Simulation summary

Task: estimate the TASK result for Cs2PdSb2 in Cmcm.
Answer: calculated offset of the lowest direct gap above the band gap from the TASK meta-GGA 0.15 eV

Task: estimate the TASK result for MgCN2 in Pnma.
Answer: calculated offset of the lowest direct gap above the band gap from the TASK meta-GGA 0.00 eV

Task: estimate the TASK result for KTaS$_3$ in Cmc2$_1$, No. 36.
Answer: calculated offset of the lowest direct gap above the band gap from the TASK meta-GGA 0.00 eV

Task: estimate the TASK result for Li$_2$B$_2$S$_5$ in Cmcm, No. 63.
Answer: calculated offset of the lowest direct gap above the band gap from the TASK meta-GGA 0.00 eV

Task: estimate the TASK result for Rb₄PdZnSb₂ in No. 12.
Answer: calculated offset of the lowest direct gap above the band gap from the TASK meta-GGA 0.00 eV

Q: What does TASK give for Ba$_3$MgPa$_2$O$_9$ in Cm, No. 8?
A: The calculated offset of the lowest direct gap above the band gap from the TASK meta-GGA is 0.08 eV.

Q: What does TASK give for Ca$_5$Si$_2$N$_6$ in C2/m, No. 12?
A: The calculated offset of the lowest direct gap above the band gap from the TASK meta-GGA is 0.15 eV.

Q: What does TASK give for LuY3O6 in R-3?
A: The calculated offset of the lowest direct gap above the band gap from the TASK meta-GGA is 0.00 eV.

Task: estimate the TASK result for LiGa$_2$BrCl$_6$ in Cc, No. 9.
Answer: calculated offset of the lowest direct gap above the band gap from the TASK meta-GGA 0.00 eV

Q: What does TASK give for Pt$_3$BrCl$_5$ in Cm, No. 8?
A: The calculated offset of the lowest direct gap above the band gap from the TASK meta-GGA is 0.26 eV.

Task: estimate the TASK result for Ca4YO(BO3)3 in Cm.
Answer: calculated offset of the lowest direct gap above the band gap from the TASK meta-GGA 0.05 eV

Q: What does TASK give for Ag$_3$SO$_4$ in Fm$\bar{3}$m, No. 225?
A: The calculated offset of the lowest direct gap above the band gap from the TASK meta-GGA is 0.01 eV.

Task: estimate the TASK result for CaYAlO$_4$ in Aem2, No. 39.
Answer: calculated offset of the lowest direct gap above the band gap from the TASK meta-GGA 0.00 eV

Task: estimate the TASK result for Li2SiS3 in Cmc21.
Answer: calculated offset of the lowest direct gap above the band gap from the TASK meta-GGA 0.13 eV

Q: What does TASK give for inverse perovskite LiBaF$_3$?
A: The calculated offset of the lowest direct gap above the band gap from the TASK meta-GGA is 0.00 eV.

Q: What does TASK give for trigonal Li$_2$ZrF$_6$?
A: The calculated offset of the lowest direct gap above the band gap from the TASK meta-GGA is 0.07 eV.

Q: What does TASK give for Rb$_2$LiGaF$_6$ in Fm$\bar{3}$m, No. 225?
A: The calculated offset of the lowest direct gap above the band gap from the TASK meta-GGA is 0.00 eV.